DFT results

* Sc2FeCo3 (R-3m): hybrid DFT (HSE06) (remark: doubtful: the k-mesh, or the interpolation on it, may be too coarse) elastic constant C11 -3.63 GPa, elastic constant C12 167.5 GPa, elastic constant C13 108.5 GPa, elastic constant C33 62.08 GPa, elastic constant C44 -145.5 GPa
* Zr3As4 (I-43d): hybrid DFT (HSE06) (remark: doubtful: it includes the strain energy of another functional's geometry) formation energy -1.1 eV per atom
* W2CoPt9 (P4/mmm): PET-OMat-S (machine-learned potential) formation energy -0.1 eV per atom
* KCO2H (Cmcm), +2% biaxial strain in the (100) plane, other dimensions held: optPBE-vdW calculated smallest direct gap 4.352 eV
* CdLi2SiTe4 (I-42m): DFT (PBEsol) density 4.642 g/cm³, mean distance to the nearest neighbour 2.605 Å, lattice constant a 6.150 Å, lattice constant c 12.58 Å, mean distance from the Cd site to its 4 nearest neighbours 2.832 Å
* MgMnRh2 (Fm-3m), on the lattice of MgTaRh2: r²SCAN+SOC magnetic moment 1.1 μB per atom
* Mg2Ni3Si (R-3m): hybrid DFT (HSE06) calculated band gap 0.0 eV
* U2NiZnSn2 (P-6m2), +2% biaxial strain in the (0001) plane: SevenNet-l3i5 (machine-learned potential) volume 21 Å³ per atom
* MgZnO2 (P3m1), -3% uniaxial strain along [11-20]: DFT (PBEsol) volume 12 Å³ per atom
* ZrV2CrC4 (R3m): MACE-MPA-0 (machine-learned potential) volume 10 Å³ per atom
* Sr2MnO3 (C2/c), -1% biaxial strain in the (001) plane: rigid-ion Morse (force field) (remark: not the ground state) volume 16 Å³ per atom
* SrScAgTe3 (P21/m): rSCAN (remark: doubtful: it includes the strain energy of another functional's geometry) formation energy -1.3 eV per atom
* SrAuS2 (C2/m): MGGAC (remark: doubtful) hole mass (harmonic mean over directions) 0.906 m_e
* Cd3HgZn3S7 (R3m): DFT (r2SCAN) calculated band gap 1.1 eV
* carbon dioxide (CO2) (P42/mnm), at 2 GPa: revTPSS (remark: doubtful) hole mass (harmonic mean over directions) 2.680 m_e
* Sn4HfS4Se6 (P3m1), on the lattice of Sn4GeS4Se6: rev-vdW-DF2 electron effective mass 0.39 electron masses